crystal, space group, measured, theory, remark, formation energy [eV per atom]
CdHgZn6S8, "P3m1, no. 156", -, PET-MAD-S 1.6 (machine-learned potential), -, -0.87
HfTiGe2O8, "I-4m2, no. 119", -, MACE-MPA-0 (machine-learned potential), -, -2.53
PbMgS2, "P-6m2, no. 187", -, rev-vdW-DF2, -, -0.82
Rb2Ge2Cl3Br3, "P-4m2, no. 115", -, GGA-PBEsol, -, -1.27
PbMg5SeTe5, "P3m1, no. 156", -, GGA-PBE, -, -0.81
CoNiCuAl3, Pm, -, MACE-MPA-0 (machine-learned potential), -, -0.50
heazlewoodite (Ni3S2), -, "formation enthalpy -47.5 kcal/mol (298 K, H2-H2S equilibrium)", GGA-PBE, -, -0.38
ordered Ga0.5Al0.5Sb, "P-4m2, no. 115", -, MACE-MPA-0+D3(BJ) (machine-learned potential), -, -0.10
ScPb2NbO6, Amm2, -, r²SCAN, -, -2.52
Mg2HfTiO6, "Pmm2, no. 25", -, WC, doubtful: it includes the strain energy of another functional's geometry, -2.84
CaHfAg2Sn4, P4/mmm, -, GGA-PBE, doubtful: it includes the strain energy of another functional's geometry, -0.22
Mg2PbSnS4, Cmmm, -, PET-OMAD-S (machine-learned potential), -, -0.87